r2SCAN gives Ba-doped monoclinic Hf0.5Zr0.5O2 (P21/c) with Ba on 3.12% of cation sites and charge-compensating vacancies on 1.56% of O sites (clamped to the polar phase's (001) plane at +1% biaxial strain, in its own lowest orientation, one quasi-random Zr16Hf15BaO63 cell) (remark: not checked against measurements) a shortest edge of the pseudocubic cell of 5.105 Å, a middle edge of the pseudocubic cell of 5.267 Å and a longest edge of the pseudocubic cell of 5.341 Å. r2SCAN+rVV10 predicts that centrosymmetric orthorhombic Hf0.5Zr0.5O2 (space group Pbcn) with 3.12% of the cations replaced by Ge and 1.56% of the O sites left vacant without charge compensation (stress-free, one quasi-random Zr16Hf15GeO63 cell) has an effective coordination number of O of 2.9 and a mean bond length of O of 2.085 Å. RPBE//r2SCAN+rVV10 predicts that the reaction SnCl2(g) → SnCl2* (addition to dangling bonds; the Sn atom bridges the two sites) at the two atoms of one dimer (bare Si and bare Si) on clean (001) surface of silicon with 2×1 periodicity (2.36 nm² cell) (remark: not checked against measurements; other bonds change too) has a reaction energy (from the separated reactants to the product) of -1.36 eV. PBEsol ΔSCF on r2SCAN+rVV10 geometries predicts that a surface N atom (bonded to H and 2 Hf, and to Hf of the adsorbate; 0.1 Å below the adsorbate-free surface's top heavy atom) beside the adsorbed product of the step N-H* + Hf(NMe2)4 → N-Hf(NMe2)3* + HNMe2 on amine-functionalized monoclinic HfO2(001) bearing 3.8 bridging NH2 and 3.8 bridging OH groups per square nanometer (coverage 0.95 per nm²) (remark: its lab check passed, but had no case like this; the surface is metastable, as it has a lower form; the product may have lower forms) has a core-level N 1s binding energy (from the vacuum level of the adsorbate-free surface, calibrated to one measured line) of 400.86 eV. r2SCAN+rVV10 gives the band of the Si-H stretch of SiH3 bonded to O (3 modes per cell) at the reacting site after the step O-H* + SiH3(NiPr2) → O-SiH3* + HNiPr2 on SiO2(101) (α-cristobalite, 4.9 single silanols/nm²) (1.6 nm² cell) (remark: the product may have lower forms) a mean length of the stretching bonds of 1.481 Å and a Cartesian force constant between the bond's two atoms (along the bond) of 16.8 eV/Å². ωB97M-V//ωB97X-D3(BJ) gives loss of OH from gas-phase TaCl4(OH)⁺ to form TaCl4⁺ (remark: not checked against measurements) a dissociation energy at 0 K of 1.51 eV. r2SCAN gives Si on As's site next to a vacancy of As in zinc-blende GaAs (space group F-43m) (charge +2, atom: Si with 4 Ga at 2.33 to 2.42 Å, part of the defect) a Bader charge of Si (ground state) of -0.08 e. LAK ΔSCF on r2SCAN geometries gives a Hf atom (bonded to 6 O at 1.99 to 2.28 Å; 3.2 Å into the monoclinic HfO2(010) from the electrode's outer plane) in a stack of monoclinic HfO2(010) between Pt(111) electrodes (remark: atoms' shifts narrowly missed their lab check; one small model of the interface; the shift's zero is unsure by a few tenths of an eV; the frozen core made Hf's shifts 21% too large in test molecules) a core-level Hf 4f binding-energy shift (relative to the mean line 3 to 5.5 Å from the metal in the monoclinic HfO2(010)) of -0.84 eV. a collision-limit estimate on PBE0-D3(BJ) with Lindemann falloff gives the gas-phase reaction CH3CH(CH3)NC(CH3)NC(CH3)CH3 → CH3C(CH3)NC(CH3)N + CH3CHCH3 (remark: not checked against measurements) a log10 of an upper bound on the rate constant in s⁻¹ (300 °C, in 100 Pa of N2) of -7.1. r2SCAN+rVV10 predicts that a 5-atom rhodium cluster on the bare (110) surface of rutile TiO2 (unreacted with the surface) (remark: this method missed its lab check; the program warned about an electronic state; depends on the slab's thickness) has an energy of the heaped or upright form less the flat-lying form of -0.82 eV. PBEsol on r2SCAN+rVV10 geometries gives a free-standing (001) film of 2 cation layers cut from monoclinic (P21/c) Hf0.5Zr0.5O2 (Hf and Zr in alternate planes, with 2 × (O replaced by 2 F) on each face per 27 Å² cell) (remark: not checked against measurements) a surface energy (mean of both faces, relative to the crystal and free HF and H2O at 0 K) of -0.92 J/m², an energy relative to the bulk monoclinic (P21/c) phase and free HF and H2O at 0 K of -760.6 meV per cation, an energy of the crystal that it was cut from relative to the bulk monoclinic (P21/c) phase of 0.1 meV per cation, an energy change from the bare film (per O replaced by 2 F, taking up HF and giving off H2O, negative if favorable) of -2.264 eV and a magnitude of the difference between its faces' vacuum levels of 0.11 eV. r2SCAN+rVV10 predicts that the reaction O-H* + HfCl4 → O-HfCl3* + HCl at a full inhibitor layer of ethanol (bound by EtOH + OH* → C2H5O* + H2O; 5.4 per nm²), less one molecule per cell, on amorphous Al2O3 with 7.2 OH/nm² (1.11 nm² cell) (remark: one patch of a glass that a learned potential made; the slab has a lower form) has a Bader charge of the reacting O atom at the transition state of -1.54 e, a Bader charge of the reacting H atom at the transition state of 0.42 e, a Bader charge of the reacting Hf atom at the transition state of 2.56 e and a Bader charge of the reacting Cl atom at the transition state of -0.41 e. HSE06+rVV10 on r2SCAN+rVV10 geometries predicts that one Co atom on free-standing pristine monolayer 1H-WSe2, at 6% biaxial tension (remark: the same calculation in r2SCAN+rVV10 missed its lab check) has a binding energy (at its deepest site, against the free atom, positive if bound) of 2.29 eV. r2SCAN predicts that nickel solute at the Σ9 (114)[1-10] coincidence-site-lattice symmetric tilt boundary in bcc molybdenum (substituting for Mo 1.3 Å from the boundary plane, one solute atom per 0.84 nm²) (remark: this method missed its lab check) has a segregation energy from a substitutional site in bulk Mo (negative if bound) of -0.93 eV. RPBE on rescaled rev-vdW-DF2 geometries gives atomic N on the ferromagnetic Co(0001) surface (2.1 N atoms/nm², most stable site) (remark: the same calculation in rev-vdW-DF2 missed its lab check on pure metals) an adsorption energy (N taken from gaseous NH3 minus 3/2 H2, negative if exothermic) of 0.74 eV. scalar-relativistic LDA predicts that the Na–Pd pair (neutral atoms, isolated) (lowest electronic state found, relative to the separate atoms) (remark: not checked against measurements) has an interaction energy (1.8 Å apart) of 0.895 eV, an interaction energy (2 Å apart) of -0.605 eV and an interaction energy (2.2 Å apart) of -1.320 eV. r2SCAN predicts that an O atom (bonded to 2 In and 1 Ga; to 3 In and 1 Ga without the defect; 3.78 Å from the defect) at interstitial H (charge -1; as a hydroxyl; nearest metals Ga at 2.4 Å, In at 2.6 Å, In at 2.7 Å, Ga at 2.8 Å and Ga at 2.9 Å) in a-In-Ga-O (cation ratio In:Ga = 1:1) (remark: not checked against measurements; a learned potential made the glass; the structure isn't a minimum in HSE06; metals trap two of the electrons, and in HSE06 such forms are almost never as stable as charge +1; includes a lasting rearrangement of the glass; without the cell's charged background, about 0.2 eV higher per unit of positive charge; with the core hole its sign may differ) has an initial-state O 1s binding-energy shift (relative to its element's mean in the defect-free film) of -0.37 eV and an initial-state O 1s binding-energy shift (relative to the same atom without the defect) of -0.53 eV. r2SCAN gives a regular Si-Si bond with added O near the interface of nitrided SiO2 on Si(001) (1.2 Å into the Si from interface 1) (remark: one site in one model; not checked against measurements) a passivation reaction energy (negative if exothermic) exchanging atoms with O2 molecules (Fermi level at mid-gap of Si) of -4.50 eV and a passivation reaction energy (negative if exothermic) from H2O, releasing H2 (Fermi level at mid-gap of Si) of -2.02 eV. harmonic transition-state theory on r2SCAN+rVV10//rev-vdW-DF2 predicts that SiHCl2* → SiCl2* + H* on Ni/Si-terminated NiSi(111) (remark: the same calculation in rev-vdW-DF2 missed its lab check on barriers) has a log10 of the forward rate constant in s⁻¹ (200 °C) of 9.8, a log10 of the forward rate constant in s⁻¹ (300 °C) of 10.3, a log10 of the forward rate constant in s⁻¹ (400 °C) of 10.6 and a log10 of the backward rate constant in s⁻¹ (300 °C, per site at unit coverages) of 4.7. transition-state theory on rev-vdW-DF2//r2SCAN+rVV10 gives the reaction HfCp2Me2 → Hf(C5H5)2Me* + Me* (HfCp2Me2 = bis(cyclopentadienyl)dimethylhafnium) at a full inhibitor layer of bis(dimethylamino)dimethylsilane (bound by SiMe2(NMe2)2 → SiC4H12N* + C2H6N*; 1.3 per nm²), less one molecule per cell, on clean tungsten (110) surface (1.48 nm² cell, gas at 10 Pa) (remark: not checked against measurements; with estimated vibrations) a log10 of the forward rate per site in s⁻¹, ignoring the reverse reaction (250 °C) of 4.1. RPBE//rev-vdW-DF2 gives o-trizirconium tetranitride (remark: not checked against measurements) a formation energy of -1.36 eV per atom. CCSD(T)//ωB97X-D3(BJ) gives the gas-phase dissociation BEtCl → BEt + Cl (remark: not checked against measurements) a bond dissociation energy at 0 K of 3.99 eV. r2SCAN+rVV10 gives WCl6 on clean Cu(111) (coverage 1.14 per nm², intact) (remark: this method missed its lab check) an adsorption energy (negative if bound) of -2.40 eV. r2SCAN predicts that layered hexagonal (held flat) Al0.67Sc0.33N with Zn on 12.5% of the cation sites and compensating vacancies on 4.17% of the N sites (stress-free, one quasi-random Al26Sc16Zn6N46 cell) (remark: not checked against measurements) has an energy relative to the wurtzite phase of 52.2 meV per formula unit. HSE06 on r2SCAN geometries gives a Zn atom (bonded to 5 O; 2.79 Å from the defect) at interstitial H (charge +1; as a hydroxyl; nearest metals Zn at 2.6 Å, Zn at 2.6 Å, In at 2.6 Å, Zn at 2.8 Å and Zn at 2.8 Å) in In-Ga-Zn oxide (amorphous, 5:1:6 metal atomic ratio) (remark: such values missed their lab check; a learned potential made the glass; includes a lasting rearrangement of the glass) a quadrupole coupling C_Q of ⁶⁷Zn of -17.9 MHz. scalar-relativistic MP2 predicts that the Ne–Cl pair (neutral atoms, isolated) (lowest electronic state found, head-on collision, by centre-of-mass energy) (remark: not checked against measurements) has a distance of closest approach (at 3000 eV) of 0.2251 Å. ωB97M-V//r2SCAN+rVV10 gives the reaction Zr(CH3)3* + F* + CH4(g) → Zr(CH3)4* + HF(g) at a top Zr atom (originally bonded to 6 F) on β-ZrF4(-111) (1.80 nm² cell) (remark: not checked against measurements) a reaction energy of the ligand's uptake of 3.77 eV. HSE06-D3(BJ) on r2SCAN+rVV10 geometries predicts that an antiparallel bilayer of H-WTe2 on H-MoTe2 sliding from AbA BaB to AbA CbC stacking (sites lettered from the bottom, anions in capitals, strained to a common lattice) (remark: not checked against measurements) has a change in the electrostatic potential step (vacuum above minus below) of -1.0 mV and a switchable 2D polarization (half the magnitude of the change in the vertical dipole per area) of 0.004 pC/m. r2SCAN+rVV10 predicts that the reaction [C7H5O2]* + MoCl5 → Cl* + [C7H5O2]MoCl4 at a full inhibitor layer of benzoic acid (bound by PhCOOH + NH2* → C7H5O2* + NH3; 4.3 per nm²), less one molecule per cell, on a-Si3N4 surface bearing 4.3 NH2 groups and 4.3 NH groups per nm² (1.16 nm² cell) (remark: one patch of a glass that a learned potential made; the slab has a lower form) has a Bader charge of the reacting Si atom at the transition state of 3.08 e, a Bader charge of the reacting O atom at the transition state of -1.24 e, a Bader charge of the reacting Mo atom at the transition state of 2.07 e and a Bader charge of the reacting Cl atom at the transition state of -0.54 e. PBE0-D3(BJ) gives the gas-phase reaction Pb(NEtMe)4 → Pb(NHMe)(NEtMe)3 + C2H4 (remark: not checked against measurements) a reaction enthalpy at 298 K of 88.2 kJ/mol and a reaction entropy at 298 K and 1 bar of 167 J/(mol K). B2GP-PLYP-D3(BJ)//ωB97X-D3(BJ) gives gaseous Ga(OSiH3) (name: (siloxo)gallium) (remark: not checked against measurements) a vertical ionization energy of 10.02 eV and an adiabatic ionization energy of 9.59 eV. a collision-limit estimate on PBE0-D3(BJ) with Lindemann falloff gives the gas-phase reaction Al(CH3CH(CH2)CH3)Br2 → AlBr2 + CH3CH(CH2)CH3 (remark: not checked against measurements) a log10 of an upper bound on the rate constant in s⁻¹ (300 °C, in 100 Pa of N2) of -8.8.